Ni2LaAs2 (Cmme, No. 67), point defect Zn_Ni (4-fold site), 1 in every 12 substituted by MACE-MPA-0 (machine-learned potential) => energy of substitution 0.55 eV
antiperovskite Ca3PbO (Pm-3m), F substituting for O, 1 in 7 by SevenNet-0 (machine-learned potential) => energy of substitution 0.30 eV
Zr2SSe2Te (P3m1), Ta substituting for Zr (6-fold site), 1 in 8 by r2SCAN meta-GGA (remark: doubtful: it includes the strain energy of another functional's geometry) => energy of substitution 1.93 eV
ordered Ga0.75Al0.25P (P-4m2, No. 115), point defect Si_P (next to 4 Ga), 1 in every 16 substituted by DFT (PBE) => energy of substitution 1.76 eV
TaSbO5 (Amm2, No. 38), point defect W_Sb, 1 in every 4 substituted by DFT (PBE) (remark: doubtful) => energy of substitution -3.17 eV
Hf5C2N3 (C2/m, No. 12), point defect B_N (site 2 of 2), 1 in every 9 substituted by rSCAN (remark: doubtful: it includes the strain energy of another functional's geometry) => energy of substitution 2.73 eV
Zr2Si (I4/mcm, No. 140), point defect Zn_Si, 1 in every 8 substituted by DFT (PBE) (remark: doubtful: it includes the strain energy of another functional's geometry) => energy of substitution 2.00 eV
SnNbS2 (P63/mmc, No. 194), point defect N_S, 1 in every 16 substituted by MACE-MPA-0 (machine-learned potential) => energy of substitution 1.63 eV
ordered ZnS0.8Se0.2 (I-4, No. 82), point defect Al_Zn (next to 4 S), 1 in every 15 substituted by DFT (PBE) => energy of substitution 0.97 eV
zinc-blende AlAs (F-43m, No. 216), point defect Si_Al, 1 in every 16 substituted by DFT (PBE) => energy of substitution 1.96 eV
Al2InP3 (P3m1, No. 156), point defect Sn_Al (site 1 of 2), 1 in every 8 substituted by WC (remark: doubtful: it includes the strain energy of another functional's geometry) => energy of substitution 1.81 eV
beta-HgS (F-43m, No. 216), point defect Br_S, 1 in every 16 substituted by PET-MAD-S 1.6 (machine-learned potential) => energy of substitution -0.70 eV
sperrylite (PtAs2), point defect Ir_Pt, 1 in every 8 substituted by DFT (PBE) => energy of substitution 0.34 eV
TiAl2MgO6 (P-3m1, No. 164), point defect Li_Mg, 1 in every 4 substituted by r2SCAN meta-GGA (remark: doubtful: it includes the strain energy of another functional's geometry) => energy of substitution 4.48 eV
SnTiO4 (Cmmm, No. 65), substitutional vanadium on the Ti site, 1 in every 4 substituted by DFT-LDA => energy of substitution 2.54 eV
Ga4TeSe2S (P3m1, No. 156), point defect N_S, 1 in every 4 substituted by PET-OMat-S+D3(BJ) (machine-learned potential) => energy of substitution 2.25 eV